Hf3TiN4 [P4/mmm] by rev-vdW-DF2 -> volume 11.1 Å³/atom
K3TaSe3S [Cm] by r2SCAN+D3(BJ) -> formation energy -1.35 eV/atom